First-principles data

With r2SCAN, we obtain for BaLa2IrO6(O2) (space group P2/m, monoclinic) an Ir 5d orbital occupancy per atom of 6.0, a VBM-referenced center of mass of the occupied Ir 5d partial DOS of -4.87 eV, an O 2p orbital occupancy per atom of 4.7 and a VBM-referenced center of mass of the occupied O 2p partial DOS of -2.86 eV.
With r2SCAN, we obtain for TbPd2Ga (space group Pnma, orthorhombic) a reflectance at 450 nm of 50 %, a reflectance at 550 nm of 51 %, a reflectance at 633 nm of 55 % and a reflectance at 650 nm of 55 %.
With r2SCAN, we obtain for SrAg11Zn (space group C2/m, monoclinic) a bulk modulus B of 83 GPa.
With r2SCAN, we obtain for CsH3P2O6 (space group P-1, triclinic) a heat of formation of -1.81 eV/atom.
Calculations on Sr2ScRhO5 (space group Cmc21, orthorhombic) with HSE06 yield a calculated lowest direct bandgap of 2.97 eV and a calculated band gap with SOC of 2.90 eV.
Calculations on VMn2Fe5 (space group I4/mmm, tetragonal) with r2SCAN yield a reflectance at 450 nm of 54 %, a reflectance at 550 nm of 54 %, a reflectance at 633 nm of 57 % and a reflectance at 650 nm of 57 %.
With r2SCAN, we obtain for ZrSi2 (space group Pnma, orthorhombic) a ⟨V_Bader⟩(Zr) of 14.0 Å³ and a ⟨V_Bader⟩(Si) of 18.5 Å³.
Calculations on Ge3Si (space group P-4m2, tetragonal) with r2SCAN yield a stiffness coefficient c11 of 165 GPa, a stiffness coefficient c12 of 20.7 GPa, a stiffness coefficient c13 of 48.1 GPa, a stiffness coefficient c33 of 137 GPa, a stiffness coefficient c44 of 72.0 GPa and a stiffness coefficient c66 of 44.9 GPa.
With r2SCAN, we obtain for Nb2RhIrGe2 (space group Pm) a calculated minimum direct band gap with spin-orbit coupling of 0.85 eV.
Calculations on SrSnVO5 (space group C2/c, monoclinic) with r2SCAN+U yield a Néel temperature of 8.6 K, a mean-field ordering temperature of 18 K, a Curie–Weiss temperature of -16 K, a magnon bandwidth of 10 meV, a maximum magnon velocity v_max of 5.2 km s⁻¹ and a slowest spin-wave velocity v_sw of 0.38 km s⁻¹.
Calculations on InSb3(PO4)6 (space group Pc, monoclinic) with r2SCAN yield an energy above the hull (EAH) of 0.0 meV per atom, a cohesive energy E_c of 4.98 eV/atom, a volumetric mass density of 4.04 g cm⁻³ and a formation enthalpy with spin-orbit coupling of -2.076 eV/atom.
Calculations on LaAgZn11 (space group C2/m, monoclinic) with r2SCAN yield an unscreened intraband plasma energy of 5.31 eV, a lowest principal unscreened plasma frequency of 4.41 eV, a lowest bulk plasmon energy of 12.04 eV, a plasmonic quality factor −ε_1/ε_2 at 633 nm of 0.39, a solar absorptance of an opaque sample of 29 % and a luminous transmittance T_lum for a 10 nm thin film of 13 %.
Calculations on Na(BF4)2 (space group C2/m, monoclinic) with HSE06 yield a calculated energy band gap of 2.81 eV.
With r2SCAN with spin–orbit coupling, we obtain for RbTlClF (space group P3m1) a VB spin splitting of 32 meV, a conduction-band spin splitting Δ_c of 150 meV and a CB spin-splitting coefficient α of 0.56 eV Å.
With r2SCAN+U shifted to the HSE06 gap, we obtain for U3O6S2 (space group Amm2) a refractive index along the a axis at 589 nm of 2.64, a n (E ∥ b, λ = 589 nm) of 3.91 and a refractive index along the c axis at 589 nm of 3.96.
With r2SCAN, we obtain for NiAu2Sn4 (space group R-3m, rhombohedral) a density of states at the Fermi level of 0.45 per eV per atom.
With r2SCAN, we obtain for YAg(CO3)2 (space group C2/c, monoclinic) an electron band mass of 0.84 m0.
Calculations on Hf2Ti3As2 (space group C2/m, monoclinic) with r2SCAN yield a cell volume per atom of 17.6 Å3/atom.
With r2SCAN, we obtain for Pt4Zn3In (space group I4/mmm, tetragonal) a density of states at the Fermi level of 0.20 per eV per atom.
With r2SCAN+rVV10, we obtain for Mn2TiSe3 (space group Pm, monoclinic) a stiffness coefficient c44 of 20.2 GPa, a stiffness coefficient c55 of 23.6 GPa, a stiffness coefficient c66 of 20.6 GPa, a stiffness coefficient c15 of 0.4 GPa, a stiffness coefficient c25 of 3.1 GPa and a stiffness coefficient c35 of 8.5 GPa.
Calculations on C13H6F4I2N2S (space group P-1, triclinic) with r2SCAN+rVV10 yield a Bader partial charge averaged over C sites of 0.29 e, a Bader partial charge averaged over H sites of 0.21 e, a Bader partial charge averaged over N sites of -1.33 e, a Bader partial charge averaged over S sites of -0.11 e, a Bader partial charge averaged over I sites of 0.22 e and a Bader partial charge averaged over F sites of -0.68 e.
Calculations on Cs3CdGe2Br9 (space group P-3m1, trigonal) with HSE06 yield a calculated lowest direct bandgap of 2.11 eV and a calculated band gap with SOC of 1.87 eV.
With r2SCAN+U, we obtain for Zn2NiIrO6 (space group P21/c, monoclinic) an energy above the hull (EAH) of 74 meV per atom, a volumetric mass density of 7.86 g cm⁻³ and a formation enthalpy with spin-orbit coupling of -1.221 eV/atom.
With r2SCAN+U+rVV10, we obtain for TiBr2F (space group Immm, orthorhombic) a ⟨V_Bader⟩(Ti) of 9.5 Å³, a ⟨V_Bader⟩(Br) of 34.6 Å³ and a ⟨V_Bader⟩(F) of 14.0 Å³.
Calculations on C14H8F6N2 (space group P21/c) with r2SCAN+rVV10 yield an electron effective mass m_e* along the a direction of 7.5 m0.
Calculations on Sr3AsP (space group C2/c, monoclinic) with r2SCAN+rVV10 yield a cell volume per atom of 34.3 Å3/atom.
Calculations on Pd8Bi2Sb (space group C2/m) with r2SCAN yield an average interband ε₂ between 800 and 2500 nm of 43.
With r2SCAN, we obtain for Sr3AlTi2O9 (space group P-3m1) a density of states at the Fermi level of 0.28 per eV per atom.
Calculations on BaCu(SeO3)2 (space group P21/c, monoclinic) with r2SCAN+U yield a heat of formation of -1.53 eV/atom.
With r2SCAN, we obtain for HfNiB4 (space group Pbam, orthorhombic) a heat of formation of -0.57 eV/atom.
With r2SCAN+rVV10, we obtain for C16H12FIO2S (space group P-1, triclinic) an effective mass of holes at 15° to the a-axis of 1.7 m0 and a hole mass 20° off [10−1] of 2.8 m0.
With r2SCAN, we obtain for Ag2ZnZr2F14 (space group C2/m, monoclinic) (remark: Its Ag is formally divalent, but has no moment here. Opposed spins weren't tried, and may lie lower and have a far wider gap, so this state and its values may be false) a nearest-neighbour bond length d(Ag–F) of 2.00 Å, a nearest-neighbour bond length d(Zr–F) of 2.00 Å and a nearest-neighbour bond length d(Zn–F) of 2.02 Å.